DFT results

According to vdW-DF2, SiMe4 adsorbed on bare NiAl(110) (coverage 1.08 per nm², intact) (remark: the same calculation in r2SCAN+rVV10 missed its lab check) has an adsorbate binding energy Eb (more negative = stronger binding) of -0.33 eV.
According to rev-vdW-DF2, SiCl₃F adsorbed on the (111) facet of NiSi₂ with Si as the terminating layer (remark: this method missed its lab check) has an adsorption energy ΔE_ads (exothermic negative) of -0.39 eV and a formation energy w.r.t. HF(g) + SiH₄(g) + HCl(g) + H₂(g) of -4.03 eV.
At the r2SCAN+rVV10 level, toluene adsorbed on hydroxylated α-Al2O3(0001), with 15.3 bridging OH per nm² (undissociated, 0.73 molecules/nm²) (remark: not checked against measurements) shows an adsorbate binding energy Eb (more negative = stronger binding) of -0.64 eV.
At the HSE06-D3//r2SCAN+rVV10 level, Si2H6 adsorbed on bare rutile SnO2(110) (coverage 0.78 per nm², intact) (remark: not checked against measurements; depends on the slab's thickness; at best metastable, as a reacted form is lower in r2SCAN+rVV10) shows an adsorbate binding energy Eb (more negative = stronger binding) of -1.10 eV.
At the rev-vdW-DF2 level, BF3 adsorbed on bare Cu(111) (coverage 1.14 per nm², intact) (remark: the same calculation in r2SCAN+rVV10 missed its lab check) shows an adsorbate binding energy Eb (more negative = stronger binding) of -0.17 eV.
At the rev-vdW-DF2//r2SCAN+rVV10 level, MgCp2 adsorbed on Ge(100)-(2×1), with one Cl on each dimer atom (undissociated, 0.78 molecules/nm²) (remark: not checked against measurements; at best metastable, as a reacted form is lower in r2SCAN+rVV10) shows an adsorbate binding energy Eb (more negative = stronger binding) of -0.44 eV.
According to RPBE-D3//r2SCAN+rVV10, ZrCl₄ precursor or reactant on an unpassivated β-Ga₂O₃(010) surface (undissociated, 0.73 molecules/nm²) (remark: not checked against measurements; the surface is metastable, as it has a lower form; at best metastable, as a reacted form is lower in r2SCAN+rVV10; a bond of the surface opens) has an adsorbate binding energy Eb (more negative = stronger binding) of -3.05 eV.
According to RPBE-D3//r2SCAN+rVV10, BuNH2 adsorbed on dried amorphous SiO2, with strained, exposed Si and 1.4 free OH per nm² (coverage 0.69 per nm², intact) (remark: the same calculation in r2SCAN+rVV10 missed its lab check; one small patch, and a learned potential made the glass; the surface is metastable, as it has a lower form) has an adsorbate binding energy Eb (more negative = stronger binding) of -1.94 eV.
According to RPBE, O2 adsorbed on bare Pd(111) (coverage 0.95 per nm², intact) (remark: the same calculation in r2SCAN+rVV10 missed its lab check) has an adsorbate binding energy Eb (more negative = stronger binding) of -0.35 eV.
At the ωB97M-V//r2SCAN+rVV10 level, CH₂F₂ adsorbed at the fluorinated (1̄11) face of monoclinic HfO₂, 18.3 F per square nanometre (undissociated, 0.76 molecules/nm²) (remark: not checked against measurements; the surface is metastable, as it has a lower form) shows an adsorbate binding energy Eb (more negative = stronger binding) of -0.54 eV.
At the optB88-vdW//rev-vdW-DF2 level, CH3 adsorbed on Al-terminated θ-CuAl2(001) precovered with 4.1 CH3 per nm² (A = 1.46 nm²) (remark: the same calculation in rev-vdW-DF2 missed its lab check on clean surfaces; the surface itself rearranges) shows an adsorption energy ΔE_ads (exothermic negative) of -2.33 eV and a coverage-induced change in adsorption energy from the clean surface (positive if weaker) of -0.03 eV.
According to RPBE-D3//r2SCAN+rVV10, phenol adsorbed on Si0.5Ge0.5(100)-(2×1), with one H on each dimer atom (undissociated, 0.82 molecules/nm²) (remark: not checked against measurements; one random arrangement of the alloy) has an adsorbate binding energy Eb (more negative = stronger binding) of -0.37 eV.
According to rev-vdW-DF2, CH3CH(CH3)NCHCHNC(CH2)CH3 adsorbed on Ni-terminated δ-Ni2Si(100) (axes b < a < c) (remark: this method missed its lab check) has an adsorption energy ΔE_ads (exothermic negative) of -3.07 eV and a formation energy taking CH₄(g), NH₃(g) and H₂(g) as reference states of 6.55 eV.
According to r2SCAN+rVV10//rev-vdW-DF2, Al(C2H5)2(acac) adsorbed on Al/Ir-terminated IrAl(110) (acac: acetylacetonate) (remark: the same calculation in rev-vdW-DF2 missed its lab check; a bond is so stretched that an adsorbate may be little more than its pieces) has an adsorption energy ΔE_ads (exothermic negative) of -2.44 eV and an E_f (vs. Al(s), CH₄(g), H₂O(g), H₂(g)) of 4.70 eV.
At the optB88-vdW level, hexafluoroacetylacetone (enol) adsorbed on bare C54-TiSi2(001) (undissociated, 0.64 molecules/nm²) (remark: not checked against measurements; the thin slab distorts; the surface is metastable, as it has a lower form) shows an adsorbate binding energy Eb (more negative = stronger binding) of -3.25 eV.
According to rev-vdW-DF2//r2SCAN+rVV10, MgCp2 adsorbed on fluorinated wurtzite ZnO(10-10), with 11.9 F per nm² (undissociated, 0.75 molecules/nm²) (remark: not checked against measurements; partly dissociated, with a bond stretched by over 18%; the gap nearly closes, so it's sensitive to the cell and method; the surface is metastable, as it has a lower form; a bond of the surface opens) has an adsorbate binding energy Eb (more negative = stronger binding) of -1.52 eV.
According to RPBE//rev-vdW-DF2, CH₃CHCH₂ adsorbed on the (101̄2) facet of NbSi₂ with Si as the terminating layer (remark: the same calculation in rev-vdW-DF2 missed its lab check) has an adsorption energy ΔE_ads (exothermic negative) of -0.23 eV and a formation energy referenced to gas-phase CH₄ and H₂ of 2.81 eV.
According to r2SCAN+rVV10, NH₃ on p(2×2)-O/Ru(0001), 0.25 ML O in hcp hollows (undissociated, 0.99 molecules/nm²) (remark: not checked against measurements) has an adsorbate binding energy Eb (more negative = stronger binding) of -1.65 eV.
According to r2SCAN+rVV10, SiH3(NiPr2) adsorbed on TiN(111), with a full layer of O in the places of the next N, and H on one O in three (coverage 1.08 per nm², intact) (remark: not checked against measurements; an idealized termination) has an adsorbate binding energy Eb (more negative = stronger binding) of -0.97 eV.
According to rev-vdW-DF2//r2SCAN+rVV10, InCl₃ adsorbed on the clean, buckled-dimer Si(100)-p(2×2) surface (undissociated, 0.85 molecules/nm²) (remark: the same calculation in r2SCAN+rVV10 missed its lab check; partly dissociated, with a bond stretched by over 18%; counts from the monomer, though the vapour can be largely dimers; at best metastable, as a reacted form is lower in r2SCAN+rVV10) has an adsorbate binding energy Eb (more negative = stronger binding) of -3.30 eV.
According to rev-vdW-DF2, Co(CO)₃(NO) adsorbed on a silicon-terminated CoSi₂(111) slab precovered with 2.7 oxygen atoms per nm² (A = 1.12 nm²) (remark: this method missed its lab check on clean surfaces; the surface itself rearranges) has an adsorption energy ΔE_ads (exothermic negative) of -0.51 eV and a coverage-induced change in adsorption energy from the clean surface (positive if weaker) of -0.12 eV.
According to rev-vdW-DF2, SiH₄ adsorbed on the Si-terminated (112) surface of tetragonal MoSi₂ (remark: this method missed its lab check) has an adsorption energy ΔE_ads (exothermic negative) of -0.23 eV.
According to ωB97M-V//r2SCAN+rVV10, H2S adsorbed on bare monoclinic ZrO2(001) (coverage 0.93 per nm², intact) (remark: not checked against measurements; the surface is metastable, as it has a lower form; at best metastable, as a reacted form is lower in r2SCAN+rVV10) has an adsorbate binding energy Eb (more negative = stronger binding) of -0.94 eV.
At the RPBE level, SiH3Cl adsorbed on bare W(110) (coverage 0.88 per nm², intact) (remark: the same calculation in r2SCAN+rVV10 missed its lab check; at best metastable, as a reacted form is lower in r2SCAN+rVV10) shows an adsorbate binding energy Eb (more negative = stronger binding) of -2.15 eV.